r²SCAN run on CsScS2 (R-3m), neutral sulfur vacancy defect (Vac_S), supercell size: 28 atoms (remark: doubtful: the moment doesn't fit the electron count, so bands are partly filled on this k-mesh) finished: net spin magnetic moment per cell = 1.555 μB, largest on-site spin moment = 0.108 μB
TM run on MgB7 (C2/m), boron-site oxygen (O_B) (site 1 of 5), 1 out of 56 (remark: doubtful: the moment doesn't fit the electron count, so bands are partly filled on this k-mesh) finished: net spin magnetic moment per cell = 0.883 μB, largest on-site spin moment = 0.097 μB
r²SCAN run on anti-ReO3 Cu3N, copper-site chromium (Cr_Cu), x_Cr = 2.08% finished: net spin magnetic moment per cell = 4.926 μB
r²SCAN run on KNaPdS2 (Cmc21), neutral sodium vacancy defect (Vac_Na), supercell size: 50 atoms finished: net spin magnetic moment per cell = 0.991 μB, largest on-site spin moment = 0.073 μB
HSE run on tetragonal SrRuO3 (I4/mcm), ruthenium-site aluminum (Al_Ru), x_Al = 12.5% finished: net spin magnetic moment per cell = 15 μB, largest on-site spin moment = 1.456 μB
GGA-PBEsol run on MoPO5 (P4/n), oxygen-site nitrogen (N_O) (1-fold site), x_N = 10% finished: net spin magnetic moment per cell = 1 μB, largest on-site spin moment = 0.761 μB
PBEsol+SOC run on ordered Ta1.5Nb0.5O5 (Cm), oxygen-site nitrogen (N_O) (site 8 of 8), x_N = 10% finished: net spin magnetic moment per cell = 1 μB, largest on-site spin moment = 0.466 μB, highest atom-resolved orbital moment mL in absolute value = 0.003 μB
GGA-PBEsol run on D03 Fe3Al, iron-site zinc (Zn_Fe) (next to 8 Fe), 1 out of 24 (remark: doubtful) finished: net spin magnetic moment per cell = 43.74 μB